Relaxed structures from a DFT study of interstitial H near the interface of SiO2 on Si0.75Ge0.25(110) strained to Si

They can include metastable forms and reference structures, such as a clean host or a free molecule. Learned potentials proposed many of the starting structures, and made any amorphous part.

A periodic cell (Ge24H7O73Si128, net moment 1 μB), relaxed in r2SCAN:
232
Lattice="10.8886 0 0 0 11.5491 0 -0.1192 0.8476 31.2664" pbc="T T T"
Si 1.512 4.093 0.548
Si 1.503 0.324 0.615
Si 7.943 2.16 0.63
Si 7.977 6.079 0.631
Si 1.472 7.901 0.644
Si 2.866 6.034 0.68
Si 2.736 9.883 0.698
Si 6.641 0.216 0.849
Si 2.908 2.204 0.774
Si 6.694 4.135 0.834
Si 6.724 8.036 0.843
Si 8.086 9.938 0.803
Si 0.016 0.301 2.501
Si 9.506 2.199 2.45
Si 0.028 4.117 2.456
Si 9.509 6.024 2.459
Ge 0.028 7.95 2.565
Si 9.552 9.923 2.616
Si 4.037 6.046 2.71
Si 3.999 9.904 2.687
Si 5.359 0.246 2.778
Si 4.057 2.179 2.785
Ge 5.412 4.121 2.805
Ge 5.405 7.994 2.791
Si 1.251 0.267 4.536
Si 8.172 2.189 4.458
Si 1.298 4.155 4.486
Si 8.213 6.04 4.484
Si 6.798 0.285 4.611
Ge 2.626 2.195 4.641
Si 2.68 6.043 4.601
Si 1.313 7.941 4.603
Ge 2.657 9.899 4.63
Ge 8.197 9.9 4.595
Si 6.869 4.125 4.651
Si 6.836 7.942 4.665
Si -0.025 0.24 6.502
Ge 9.48 2.164 6.471
Ge -0.008 4.145 6.488
Si 5.485 4.138 6.548
Si 4.095 6.037 6.501
Si 9.511 6.083 6.452
Si -0.012 7.975 6.542
Si 5.472 0.252 6.553
Ge 4.09 2.202 6.583
Si 5.447 7.966 6.564
Si 4.096 9.894 6.556
Si 9.525 9.884 6.57
Ge 8.138 6.056 8.405
Ge 1.359 0.26 8.464
Si 6.807 0.259 8.482
Si 2.716 2.213 8.522
Si 8.143 2.182 8.461
Si 1.35 4.1 8.471
Si 6.791 4.095 8.484
Ge 2.732 6.044 8.468
Si 1.354 7.99 8.468
Si 6.764 7.999 8.517
Si 2.754 9.868 8.496
Si 8.161 9.891 8.486
Si 9.509 2.179 10.387
Si 0.006 4.08 10.4
Ge 5.431 4.117 10.448
Si 4.093 6.079 10.425
Ge 9.562 6.055 10.373
Si 0.037 8.012 10.423
Si 9.53 9.892 10.4
Si -0.013 11.807 10.434
Ge 5.421 11.807 10.435
Si 4.028 2.193 10.453
Si 5.446 7.979 10.473
Si 4.053 9.855 10.466
Si 8.146 2.184 12.309
Si 1.343 4.095 12.341
Ge 8.15 6.045 12.35
Si 2.695 2.177 12.38
Si 6.796 4.088 12.401
Ge 2.702 6.062 12.353
Si 1.329 8.014 12.402
Si 6.76 7.984 12.436
Si 2.742 9.882 12.427
Ge 8.175 9.892 12.366
Si 1.369 11.791 12.358
Si 6.789 11.827 12.391
Ge 9.531 2.209 14.24
Si 4.062 2.163 14.29
Si 0.027 4.137 14.281
Si 5.433 4.059 14.318
Ge 4.129 6.067 14.343
Si 9.557 6.05 14.255
Si -0.015 7.977 14.342
Si 9.499 9.864 14.348
Ge 0.031 11.776 14.341
Si 5.429 11.822 14.313
Si 5.481 8.015 14.42
Si 4.07 9.901 14.41
Ge 8.116 6 16.131
Si 2.785 2.162 16.25
Si 1.46 4.091 16.15
Si 8.107 9.95 16.232
Si 6.757 11.837 16.245
Ge 8.212 2.189 16.259
Si 6.745 4.077 16.252
Si 2.727 6.027 16.258
Si 1.358 11.846 16.337
Ge 1.311 7.969 16.357
Si 2.716 9.92 16.38
Si 6.825 8.013 16.613
Si 9.524 5.925 18.016
H 7.622 7.89 17.971
Si 0.19 4.184 18.071
Si 4.12 2.179 18.2
Si 9.665 2.324 18.172
Si 5.449 4.108 18.227
Si 4.012 5.967 18.205
Si 10.646 7.973 18.223
Si 9.421 9.989 18.156
Si 5.456 11.793 18.207
Si -0.025 11.822 18.273
Si 5.207 7.946 18.412
Si 3.981 9.99 18.397
O 8.579 5.502 19.309
H 3.194 2.175 19.374
O 8.622 2.749 19.38
O 1.023 4.309 19.506
O 8.53 10.121 19.544
O 6.434 11.74 19.532
O 6.379 4.1 19.597
O 3.092 5.932 19.568
O 0.85 11.626 19.657
O 3.12 10.323 19.775
Si 7.962 4.132 19.92
O 5.968 7.645 19.861
Si 1.884 5.321 20.439
Si 0.26 7.929 20.507
Si 7.427 10.863 20.456
Si 1.759 10.668 20.599
O 0.991 6.552 20.987
O 1.064 9.26 20.976
H 9.826 7.968 21.161
O 6.648 9.715 21.291
Si 6.053 8.212 21.362
O 8.289 4.158 21.477
O 8.086 11.893 21.512
O 2.46 4.514 21.702
O 4.583 8.299 22.047
O 1.951 11.453 21.99
O 6.925 7.234 22.338
O 3.098 2.104 22.604
O 4.934 4.003 22.571
Si 3.343 3.697 22.751
Si 8.723 4.632 22.937
Si 7.694 0.856 22.995
O 6.604 2.041 22.974
O 9.161 6.199 23.009
Si 2.078 0.99 23.179
O 9.965 3.756 23.459
Si 8.068 7.297 23.502
O 0.701 1.715 23.63
Si 6.078 3.436 23.585
Si 4.417 8.381 23.654
O 8.384 8.891 23.674
O 9.023 1.311 23.767
O 7.361 4.4 23.806
O 7.005 11.198 23.787
O 3.159 9.295 24.044
Si 10.206 2.32 24.173
O 4.119 6.89 24.236
O 2.933 4.065 24.285
O 5.79 8.976 24.293
Si 7.209 9.751 24.429
O 2.663 11.803 24.503
H 0.326 9.259 24.929
O 0.754 10.118 24.907
O 5.348 3.283 25.034
Si 2.356 10.299 25.029
O 7.811 6.862 25.063
Si 3.906 3.81 25.565
O 10.128 2.551 25.783
Si 3.606 6.706 25.765
O 1.999 6.946 25.858
O 7.589 9.97 25.985
O 10.287 7.173 26.118
O 9.075 4.896 26.338
O 4.017 5.243 26.322
Si 8.809 6.491 26.287
H 6.629 0.735 26.519
O 3.281 2.691 26.53
O 4.347 7.859 26.608
O 2.856 10.058 26.557
Si 0.799 7.041 26.932
Si 9.465 3.45 26.953
Si 6.755 10.917 27.022
O 5.309 10.27 27.233
Si 4.058 9.285 27.317
O 8.128 2.808 27.615
O 8.145 7.056 27.643
O 1.381 1.32 27.788
O 0.856 5.773 27.905
O 1.011 8.32 27.884
Si 2.657 2.292 27.951
O 10.476 3.587 28.214
O 7.481 10.912 28.467
O 9.873 12.048 28.55
O 2.177 3.644 28.714
O 9.686 9.445 28.708
Si 0.788 4.467 28.83
O 3.739 1.493 28.855
O 7.387 4.961 28.922
O 3.838 8.886 28.875
Si 7.457 3.362 28.984
Si 7.431 6.56 28.996
Si 0.547 12.138 28.96
O 5.933 2.849 29.071
O 5.924 7.156 29.083
Si 0.36 9.196 29.057
O 1.117 10.628 29.131
Si 8.942 10.833 29.098
Si 4.808 2.073 29.919
Si 4.769 7.99 29.86
O 8.313 2.915 30.3
O 8.326 6.988 30.292
O 0.673 1.347 30.389
O 0.547 4.861 30.381
O 0.484 8.52 30.518
O 3.798 6.968 30.664
O 8.885 10.917 30.707
O 5.527 0.912 30.784
H 3.565 10.75 30.828
O 4.01 3.064 30.919
O 5.519 9.004 30.869
H 5.602 5.03 30.982

A periodic cell (Ge24H7O73Si128, charge -1), relaxed in r2SCAN:
232
Lattice="10.8886 0 0 0 11.5491 0 -0.1192 0.8476 31.2664" pbc="T T T"
Si 1.501 4.101 0.543
Si 1.497 0.331 0.618
Si 7.935 2.164 0.634
Si 7.97 6.083 0.63
Si 1.463 7.907 0.639
Si 2.855 6.04 0.685
Si 2.729 9.889 0.699
Si 6.631 0.22 0.849
Si 2.899 2.214 0.774
Si 6.687 4.139 0.835
Si 6.718 8.041 0.843
Si 8.079 9.944 0.803
Si 0.009 0.307 2.501
Si 9.498 2.204 2.452
Si 0.021 4.123 2.452
Si 9.501 6.029 2.456
Ge 0.02 7.957 2.56
Si 9.543 9.93 2.616
Si 4.029 6.053 2.712
Si 3.991 9.909 2.688
Si 5.35 0.252 2.778
Si 4.048 2.187 2.785
Ge 5.405 4.128 2.806
Ge 5.398 8 2.788
Si 1.244 0.273 4.537
Si 8.166 2.196 4.461
Si 1.289 4.161 4.484
Si 8.206 6.047 4.484
Si 6.789 0.292 4.611
Ge 2.619 2.202 4.643
Si 2.671 6.049 4.602
Si 1.304 7.946 4.601
Ge 2.65 9.904 4.631
Ge 8.189 9.906 4.596
Si 6.862 4.132 4.652
Si 6.829 7.948 4.663
Si 10.859 0.246 6.504
Ge 9.473 2.171 6.474
Si 5.477 4.146 6.549
Ge -0.013 4.152 6.489
Si 4.086 6.044 6.502
Si 9.503 6.089 6.454
Si -0.018 7.98 6.54
Si 5.465 0.258 6.555
Ge 4.084 2.209 6.586
Si 5.442 7.971 6.562
Si 4.088 9.898 6.557
Si 9.519 9.89 6.571
Ge 8.132 6.065 8.409
Ge 1.353 0.266 8.465
Si 6.8 0.264 8.483
Si 2.71 2.221 8.525
Si 8.132 2.19 8.461
Si 1.344 4.108 8.473
Si 6.783 4.105 8.485
Ge 2.729 6.051 8.474
Si 1.347 7.995 8.467
Si 6.754 8.006 8.515
Si 2.748 9.874 8.497
Si 8.155 9.896 8.486
Si 9.501 2.188 10.383
Si -0.003 4.088 10.401
Si 4.089 6.091 10.431
Ge 9.55 6.065 10.385
Si 0.03 8.019 10.422
Si 9.521 9.897 10.401
Si -0.025 11.818 10.432
Ge 5.417 11.81 10.437
Si 4.03 2.2 10.452
Ge 5.428 4.128 10.451
Si 5.451 7.988 10.477
Si 4.047 9.857 10.466
Si 8.143 2.19 12.309
Si 1.343 4.099 12.334
Si 1.366 11.8 12.346
Si 2.695 2.184 12.376
Si 6.8 4.097 12.402
Ge 2.7 6.066 12.364
Ge 8.135 6.069 12.362
Si 1.326 8.019 12.396
Si 2.732 9.895 12.425
Ge 8.163 9.883 12.365
Si 6.792 11.829 12.392
Si 6.721 7.993 12.462
Ge 9.532 2.212 14.241
Si 4.075 2.173 14.282
Si 0.026 4.144 14.271
Si 5.43 4.085 14.311
Ge 4.159 6.117 14.322
Si 9.556 6.053 14.262
Si -0.015 7.982 14.337
Si 9.498 9.871 14.344
Ge 0.034 11.78 14.332
Si 5.42 11.815 14.305
Si 4.084 9.875 14.378
Si 5.554 8.037 14.516
Si 1.466 4.099 16.137
Ge 8.124 6.018 16.142
Si 2.789 2.17 16.235
Si 6.761 4.09 16.234
Si 2.742 6.03 16.229
Si 8.119 9.95 16.233
Si 6.757 11.825 16.236
Ge 8.197 2.187 16.253
Ge 1.334 7.975 16.341
Si 1.371 11.848 16.325
Si 2.733 9.928 16.353
Si 6.938 8.01 16.75
Si 9.537 5.934 18.015
Si 0.192 4.191 18.056
H 7.79 7.947 18.093
Si 9.44 9.994 18.146
Si 4.133 2.187 18.182
Si 9.67 2.327 18.152
Si 5.459 4.12 18.198
Si 4.016 5.977 18.184
Si 10.662 7.98 18.196
Si 5.451 11.786 18.195
Si -0.014 11.828 18.258
Si 5.221 7.944 18.4
Si 3.979 9.977 18.387
O 8.619 5.5 19.329
H 3.205 2.189 19.356
O 8.641 2.747 19.38
O 1.021 4.296 19.502
O 6.436 11.732 19.522
O 6.395 4.109 19.569
O 3.106 5.905 19.557
O 8.58 10.163 19.557
O 0.855 11.647 19.657
O 3.11 10.314 19.772
Si 7.975 4.132 19.905
O 5.937 7.625 19.877
Si 1.886 5.317 20.418
Si 7.441 10.869 20.441
Si 0.264 7.929 20.474
Si 1.751 10.669 20.586
O 1.007 6.559 20.968
O 1.039 9.271 20.986
H 9.832 7.95 21.136
O 6.675 9.71 21.278
Si 6.057 8.217 21.353
O 8.264 4.145 21.476
O 8.075 11.905 21.514
O 2.446 4.517 21.701
O 1.93 11.439 21.998
O 4.595 8.33 22.06
O 6.92 7.241 22.346
O 3.084 2.105 22.601
O 4.924 4.001 22.57
Si 3.331 3.7 22.742
Si 8.709 4.629 22.925
Si 7.68 0.855 22.994
O 6.586 2.035 22.989
O 9.155 6.194 23.008
Si 2.066 0.99 23.171
O 9.951 3.752 23.452
Si 8.067 7.297 23.499
O 0.682 1.702 23.629
Si 6.068 3.439 23.584
Si 4.435 8.391 23.662
O 8.399 8.891 23.679
O 9.009 1.304 23.776
O 7.352 4.399 23.806
O 7 11.19 23.786
O 3.189 9.32 24.055
Si 10.191 2.32 24.17
O 4.12 6.9 24.236
O 2.923 4.066 24.279
O 5.806 8.967 24.321
H 0.357 9.646 24.253
Si 7.222 9.749 24.436
O 2.642 11.804 24.502
O 5.339 3.29 25.036
Si 2.369 10.298 25.047
O 7.793 6.863 25.057
O 0.789 9.942 25.057
Si 3.896 3.816 25.559
O 10.119 2.555 25.78
Si 3.587 6.71 25.757
O 1.983 6.938 25.833
O 7.609 9.986 25.988
O 10.261 7.154 26.119
O 9.034 4.888 26.334
O 4.005 5.248 26.317
Si 8.786 6.487 26.283
H 6.603 0.73 26.52
O 3.274 2.696 26.526
O 4.312 7.864 26.613
O 2.872 10.105 26.577
Si 0.783 7.063 26.904
Si 9.453 3.453 26.95
Si 6.758 10.915 27.024
O 5.329 10.239 27.247
Si 4.051 9.29 27.328
O 8.126 2.799 27.624
O 8.117 7.056 27.636
O 1.372 1.333 27.786
Si 2.648 2.306 27.948
O 0.856 5.798 27.894
O 1.01 8.333 27.866
O 10.47 3.609 28.204
O 7.483 10.929 28.469
O 9.872 12.057 28.552
O 2.17 3.661 28.703
O 9.683 9.453 28.708
Si 0.784 4.493 28.815
O 3.729 1.504 28.853
O 7.38 4.959 28.921
O 3.826 8.891 28.884
Si 7.451 3.36 28.987
Si 7.415 6.559 28.994
Si 0.361 9.202 29.043
Si 0.546 12.146 28.959
O 5.926 2.85 29.07
O 5.906 7.15 29.083
O 1.116 10.637 29.123
Si 8.943 10.841 29.101
Si 4.798 2.08 29.92
Si 4.759 7.991 29.865
O 8.307 2.916 30.303
O 8.312 6.992 30.286
O 0.672 1.354 30.388
O 0.544 4.878 30.37
O 0.488 8.525 30.504
O 3.791 6.971 30.669
O 8.883 10.925 30.709
O 5.515 0.918 30.783
H 3.555 10.757 30.826
O 4 3.073 30.915
O 5.518 9.008 30.863
H 5.599 5.032 30.98

A periodic cell (Ge24H7O73Si128, charge -1), relaxed in r2SCAN:
232
Lattice="10.8886 0 0 0 11.5491 0 -0.1192 0.8476 31.2664" pbc="T T T"
Si 1.511 4.102 0.55
Si 1.503 0.332 0.624
Si 7.941 2.166 0.643
Si 7.975 6.085 0.642
Si 1.47 7.908 0.648
Si 2.865 6.042 0.689
Si 2.735 9.89 0.706
Si 2.907 2.213 0.781
Si 6.691 4.14 0.844
Si 6.721 8.043 0.847
Si 8.085 9.945 0.809
Si 6.637 0.221 0.858
Si 0.013 0.309 2.508
Si 9.502 2.207 2.461
Si 0.026 4.125 2.459
Si 9.504 6.031 2.469
Ge 0.024 7.958 2.568
Si 9.547 9.931 2.624
Si 4.034 6.055 2.718
Si 3.995 9.912 2.695
Si 5.356 0.254 2.787
Si 4.053 2.188 2.793
Ge 5.41 4.13 2.816
Ge 5.403 8.002 2.794
Si 1.246 0.275 4.545
Si 8.169 2.198 4.47
Si 1.292 4.163 4.492
Si 8.21 6.048 4.498
Si 6.793 0.293 4.622
Si 2.674 6.051 4.607
Si 1.305 7.949 4.61
Ge 2.652 9.906 4.636
Ge 8.193 9.908 4.606
Ge 2.622 2.203 4.651
Si 6.864 4.134 4.663
Si 6.832 7.95 4.67
Si 10.86 0.248 6.512
Ge 9.474 2.172 6.484
Ge -0.012 4.153 6.497
Si 4.086 6.045 6.508
Si 9.504 6.09 6.471
Si 5.466 0.259 6.565
Ge 4.084 2.21 6.597
Si 5.477 4.148 6.559
Si -0.017 7.982 6.552
Si 5.441 7.973 6.566
Si 4.088 9.901 6.562
Si 9.52 9.892 6.583
Ge 8.133 6.063 8.43
Ge 1.352 0.268 8.476
Si 6.798 0.265 8.496
Si 2.712 2.22 8.537
Si 8.129 2.191 8.469
Si 1.344 4.106 8.482
Si 6.78 4.105 8.497
Ge 2.726 6.05 8.478
Si 1.346 7.997 8.481
Si 6.756 8.007 8.517
Si 2.748 9.875 8.502
Si 8.155 9.898 8.5
Si 9.49 2.186 10.394
Si -0.005 4.079 10.407
Si 4.086 6.084 10.434
Ge 9.553 6.057 10.407
Si 0.026 8.016 10.436
Si 9.52 9.897 10.419
Si -0.033 11.821 10.439
Si 4.026 2.199 10.47
Ge 5.428 4.125 10.466
Si 5.441 7.986 10.469
Si 4.043 9.863 10.471
Ge 5.419 11.812 10.454
Si 8.144 2.19 12.331
Si 1.328 4.092 12.346
Si 2.693 2.185 12.396
Si 6.794 4.093 12.422
Ge 8.162 6.044 12.403
Ge 2.679 6.056 12.353
Si 1.32 8.021 12.409
Si 6.76 7.973 12.418
Si 2.711 9.91 12.417
Ge 8.167 9.891 12.393
Si 1.348 11.81 12.356
Si 6.785 11.831 12.417
Si 4.076 2.165 14.308
Ge 9.534 2.229 14.265
Si 5.446 4.066 14.349
Si 0.026 4.162 14.294
Ge 4.109 6.049 14.324
Si 5.41 8.022 14.34
Si 5.43 11.812 14.342
Si 9.53 6.054 14.352
Si -0.021 7.967 14.351
Si 4.026 9.915 14.391
Si 9.504 9.86 14.376
Ge 0.022 11.786 14.35
Si 1.47 4.099 16.159
Ge 8.006 6.226 16.18
Si 2.785 2.164 16.262
Ge 8.197 2.237 16.271
Si 6.795 4.169 16.262
Si 2.74 6.038 16.266
Si 8.115 9.966 16.263
Si 1.356 11.844 16.345
Si 6.781 11.867 16.27
Ge 1.32 7.981 16.357
Si 6.466 8.32 16.421
Si 2.724 9.926 16.389
H 5.424 9.596 16.481
Si 9.494 5.947 17.988
Si 0.179 4.213 18.064
Si 4.135 2.183 18.207
Si 9.667 2.344 18.172
Si 5.463 4.114 18.21
Si 4.037 5.978 18.212
Si 10.672 7.964 18.234
Si 9.438 9.975 18.171
Si 5.465 11.791 18.215
Si -0.032 11.833 18.276
Si 5.287 7.922 18.431
Si 4.015 9.961 18.4
O 8.6 5.517 19.324
H 3.2 2.202 19.375
O 8.644 2.765 19.405
O 1.004 4.343 19.511
O 6.389 4.108 19.591
O 3.098 5.946 19.569
O 8.536 10.097 19.56
O 6.44 11.737 19.555
O 0.853 11.625 19.658
O 3.118 10.29 19.783
Si 7.97 4.151 19.918
O 6.09 7.608 19.863
Si 1.893 5.334 20.435
Si 0.277 7.927 20.511
Si 7.437 10.854 20.459
Si 1.764 10.661 20.59
O 1.025 6.567 21.024
O 1.042 9.275 21.019
H 9.84 7.945 21.165
O 6.67 9.707 21.313
Si 6.115 8.188 21.355
O 8.271 4.183 21.486
O 8.107 11.878 21.522
O 2.478 4.506 21.69
O 4.635 8.25 22.031
O 1.944 11.45 21.993
O 6.98 7.224 22.352
O 3.114 2.102 22.607
O 4.955 3.994 22.574
Si 3.36 3.697 22.74
Si 8.733 4.628 22.942
Si 7.713 0.843 22.999
O 6.63 2.033 22.989
O 9.201 6.185 23.05
Si 2.095 0.987 23.175
O 9.971 3.731 23.446
Si 8.111 7.295 23.519
Si 6.098 3.43 23.59
Si 4.46 8.359 23.633
O 0.719 1.701 23.654
O 8.43 8.892 23.689
O 9.047 1.279 23.779
O 7.379 4.392 23.826
O 7.021 11.188 23.798
O 3.217 9.3 24.007
Si 10.217 2.308 24.177
O 4.142 6.88 24.234
H 0.39 9.627 24.196
O 2.949 4.067 24.276
O 5.827 8.953 24.288
Si 7.237 9.74 24.433
O 2.678 11.783 24.492
O 5.359 3.272 25.037
O 0.816 9.918 25.005
Si 2.397 10.268 25.01
O 7.816 6.87 25.075
Si 3.917 3.807 25.558
O 10.13 2.552 25.786
Si 3.62 6.701 25.76
O 2.017 6.941 25.849
O 7.605 9.964 25.993
O 10.287 7.149 26.127
O 9.052 4.888 26.343
O 4.033 5.238 26.319
Si 8.811 6.487 26.297
H 6.635 0.727 26.516
O 3.284 2.692 26.524
O 2.885 10.062 26.544
O 4.362 7.853 26.606
Si 0.809 7.062 26.912
Si 9.468 3.451 26.957
Si 6.77 10.911 27.023
O 5.328 10.258 27.243
Si 4.072 9.278 27.315
O 8.14 2.8 27.633
O 8.145 7.055 27.653
O 1.385 1.331 27.791
Si 2.662 2.302 27.949
O 0.88 5.795 27.9
O 1.024 8.332 27.877
O 10.488 3.607 28.209
O 7.493 10.919 28.47
O 9.881 12.055 28.557
O 2.187 3.657 28.707
O 9.695 9.452 28.715
Si 0.802 4.49 28.82
O 3.745 1.503 28.854
O 7.394 4.96 28.931
O 3.842 8.882 28.872
Si 7.465 3.361 28.997
Si 7.433 6.559 29.006
Si 0.556 12.146 28.964
O 5.939 2.851 29.08
O 5.924 7.15 29.092
Si 0.373 9.202 29.05
O 1.127 10.637 29.128
Si 8.952 10.838 29.105
Si 4.809 2.079 29.925
Si 4.77 7.99 29.864
O 8.318 2.917 30.314
O 8.325 6.991 30.301
O 0.681 1.354 30.393
O 0.559 4.875 30.374
O 0.497 8.527 30.513
O 3.797 6.975 30.671
O 8.887 10.925 30.713
O 5.524 0.918 30.79
H 3.56 10.757 30.833
O 4.007 3.07 30.921
O 5.523 9.01 30.865
H 5.603 5.035 30.989

A periodic cell (Ge24H7O73Si128, net moment 1 μB), relaxed in r2SCAN:
232
Lattice="10.8886 0 0 0 11.5491 0 -0.1192 0.8476 31.2664" pbc="T T T"
Si 1.505 4.105 0.547
Si 1.489 0.326 0.613
Si 7.928 2.168 0.64
Si 7.968 6.091 0.626
Si 1.467 7.906 0.645
Si 2.863 6.042 0.675
Si 2.728 9.888 0.7
Si 6.629 0.221 0.845
Si 2.888 2.208 0.778
Si 6.684 4.145 0.833
Si 6.708 8.044 0.837
Si 8.073 9.942 0.795
Si 0.004 0.3 2.501
Si 9.497 2.201 2.453
Si 0.017 4.122 2.453
Si 9.496 6.027 2.458
Ge 0.018 7.952 2.563
Si 9.539 9.923 2.611
Si 4.031 6.048 2.707
Si 3.989 9.905 2.69
Si 5.348 0.246 2.776
Si 4.047 2.181 2.785
Ge 5.404 4.123 2.806
Ge 5.396 7.996 2.79
Si 1.242 0.264 4.537
Si 8.164 2.187 4.461
Si 1.289 4.153 4.483
Si 8.203 6.038 4.487
Si 6.788 0.282 4.609
Ge 2.616 2.193 4.642
Si 2.671 6.041 4.597
Si 1.302 7.938 4.602
Ge 2.647 9.896 4.633
Ge 8.188 9.897 4.594
Si 6.86 4.122 4.652
Si 6.827 7.94 4.665
Si 10.858 0.233 6.506
Ge 9.473 2.157 6.473
Ge -0.015 4.138 6.488
Si 5.475 4.131 6.549
Si 4.086 6.03 6.497
Si 9.503 6.076 6.456
Si -0.02 7.968 6.542
Si 5.463 0.245 6.553
Ge 4.081 2.195 6.585
Si 5.438 7.959 6.564
Si 4.086 9.886 6.56
Si 9.519 9.878 6.57
Ge 8.132 6.044 8.412
Ge 1.352 0.249 8.47
Si 6.8 0.246 8.48
Si 2.71 2.202 8.527
Si 8.135 2.17 8.46
Si 1.342 4.088 8.472
Si 6.784 4.084 8.484
Ge 2.724 6.032 8.466
Si 1.345 7.979 8.469
Si 6.757 7.988 8.516
Si 2.746 9.857 8.502
Si 8.155 9.88 8.487
Si 9.498 2.162 10.386
Si -0.003 4.061 10.4
Ge 5.429 4.101 10.449
Ge 9.553 6.039 10.385
Si 4.088 6.061 10.42
Si 0.027 7.997 10.424
Si 9.523 9.878 10.403
Si -0.021 11.795 10.442
Ge 5.421 11.789 10.437
Si 4.03 2.175 10.456
Si 5.441 7.964 10.471
Si 4.047 9.84 10.473
Si 8.143 2.162 12.314
Si 1.343 4.06 12.333
Ge 2.687 6.034 12.34
Si 2.703 2.152 12.385
Si 6.792 4.066 12.405
Ge 8.148 6.024 12.371
Si 1.328 7.994 12.394
Si 6.757 7.966 12.428
Si 2.729 9.871 12.434
Ge 8.176 9.873 12.377
Si 1.362 11.776 12.367
Si 6.785 11.805 12.399
Ge 9.529 2.176 14.245
Si 4.063 2.139 14.308
Si 5.429 4.045 14.32
Si 0.041 4.098 14.278
Ge 4.107 6.038 14.319
Si 9.588 6.013 14.26
Si -0.001 7.948 14.34
Si 5.425 11.791 14.323
Si 5.441 7.998 14.39
Si 9.518 9.837 14.353
Si 4.039 9.889 14.426
Ge 0.041 11.755 14.366
Ge 8.166 5.974 16.146
Ge 8.184 2.153 16.249
Si 1.469 4.069 16.153
Si 6.76 4.062 16.241
Si 8.109 9.868 16.227
Si 2.785 2.132 16.271
Si 2.736 6.009 16.251
Si 6.809 7.934 16.313
Si 6.753 11.761 16.256
Ge 1.315 7.947 16.362
Si 2.714 9.894 16.428
Si 1.349 11.82 16.385
Si 9.635 2.35 18.15
Si 0.204 4.194 18.072
Si 9.538 5.934 18.052
Si 4.144 2.122 18.205
Si 5.468 4.057 18.209
Si 4.071 5.94 18.165
Si 5.453 7.815 18.249
Si 10.677 7.969 18.25
Si 9.402 9.945 18.153
Si 5.468 11.702 18.234
Si 10.764 11.836 18.276
Si 3.788 10.072 18.557
O 8.577 5.518 19.333
H 3.695 8.741 19.265
H 3.234 2.187 19.385
O 8.608 2.767 19.371
O 1.077 4.357 19.479
O 3.174 5.971 19.544
O 6.48 11.729 19.529
O 6.374 4.112 19.597
O 8.521 10.049 19.552
O 2.978 10.954 19.724
O 6.129 7.688 19.76
O 0.51 11.667 19.788
Si 7.955 4.142 19.929
Si 1.962 5.353 20.411
Si 0.389 7.985 20.509
Si 7.452 10.842 20.462
Si 1.635 10.855 20.623
O 1.284 9.294 20.866
O 1.098 6.594 20.983
H 10.007 8.091 21.253
Si 6.107 8.193 21.298
O 6.639 9.721 21.299
O 8.29 4.15 21.485
O 8.124 11.873 21.508
O 2.524 4.515 21.66
O 4.623 8.221 21.966
O 1.738 11.538 22.067
O 6.982 7.224 22.279
O 3.108 2.1 22.6
O 4.972 3.975 22.554
Si 3.377 3.692 22.728
Si 8.727 4.638 22.941
Si 7.748 0.848 22.992
O 6.673 2.046 22.986
O 9.192 6.198 22.995
Si 2.065 1.04 23.238
O 9.956 3.763 23.482
Si 8.099 7.302 23.472
Si 6.106 3.429 23.587
Si 4.438 8.358 23.575
O 8.409 8.896 23.637
O 9.096 1.281 23.744
O 0.764 1.821 23.779
O 7.364 4.425 23.812
O 7.039 11.202 23.787
O 3.196 9.302 23.947
Si 10.208 2.342 24.217
O 4.122 6.887 24.197
O 5.81 8.96 24.211
O 2.962 4.078 24.256
Si 7.222 9.738 24.396
O 2.701 11.794 24.5
H 0.359 9.233 24.843
O 0.785 10.092 24.83
O 5.358 3.267 25.027
O 7.832 6.882 25.037
Si 2.386 10.272 24.966
Si 3.918 3.812 25.547
Si 3.628 6.712 25.736
O 10.07 2.555 25.817
O 2.023 6.965 25.848
O 7.577 9.928 25.962
O 10.299 7.18 26.108
O 9.059 4.917 26.349
O 4.036 5.248 26.295
Si 8.813 6.513 26.278
H 6.68 0.721 26.485
O 3.27 2.707 26.515
O 2.864 10.004 26.496
O 4.396 7.853 26.572
Si 0.814 7.048 26.919
Si 9.433 3.474 26.979
Si 6.767 10.901 26.992
O 5.3 10.295 27.194
Si 4.076 9.275 27.278
O 8.098 2.827 27.634
O 8.141 7.079 27.631
O 1.372 1.33 27.779
Si 2.649 2.302 27.938
O 0.868 5.77 27.878
O 1.02 8.318 27.882
O 10.454 3.609 28.232
O 7.483 10.884 28.442
O 9.867 12.046 28.544
O 2.167 3.647 28.708
O 9.693 9.444 28.701
O 3.736 1.506 28.84
Si 0.785 4.48 28.824
O 3.847 8.886 28.838
O 7.393 4.985 28.932
Si 7.437 3.386 29.002
Si 7.434 6.584 28.991
Si 0.368 9.199 29.05
Si 0.542 12.142 28.951
O 5.909 2.888 29.086
O 5.924 7.169 29.078
O 1.121 10.634 29.116
Si 8.939 10.826 29.087
Si 4.762 8 29.847
Si 4.792 2.086 29.918
O 8.297 2.925 30.31
O 8.325 7.015 30.289
O 0.666 1.346 30.384
O 0.551 4.887 30.373
O 0.488 8.528 30.514
O 3.784 6.983 30.648
O 8.868 10.914 30.695
O 5.52 0.925 30.774
H 3.556 10.756 30.829
O 3.985 3.065 30.92
O 5.502 9.014 30.863
H 5.588 5.033 30.985
